DFT results

At the r²SCAN+rVV10 level, BiAsSe [Pnma] shows a formation energy of the most stable exchange antisite pair of 0.49 eV.
According to r2SCAN, the (110) surface of VFe [Pm-3m] has a work function of 4.6 eV.
At the r²SCAN+rVV10 level, a (001) slab of CsAsSe3 [P21] shows an ionization potential (IP) of 5.4 eV.
According to r²SCAN+U, La18Ni12O41 [Cm] has a net magnetization of 0.0 μ_B/atom.